Calculated properties

Within DFT-LDA, the point defect Sn_Ge^× in a sheet of Ge2SnF8 (33 atoms/cell) is found to have a computed largest spacing between adjacent energy levels near the Fermi level of 3.492 eV and a computed HOMO-LUMO energy gap ΔE_HL of 3.492 eV.